First-principles data

We ran BSE on r2SCAN on mullite-type Bi$_{2}$Al$_{4}$O$_{9}$ and found that its linear dichroism of the O K edge is 2.71 Mb and its depth of the O K edge's first peak under the conduction band by the Bethe-Salpeter equation is 1.2 eV. When orthorhombic Ba1 Mg1 O5 Y2(010) surface [Pnma, No. 62] is calculated with r2SCAN meta-GGA, the surface energy is 1.32 J/m2. We ran r2SCAN meta-GGA on the (001) surface of Tm2Te4O11 [C2/c] (remark: 4f levels left out) and found that its ionization potential is 5.66 eV. We ran r2SCAN+rVV10 on tetragonal Nb2 W3 [I4/mmm, No. 139] and found that its bulk modulus is 262 GPa.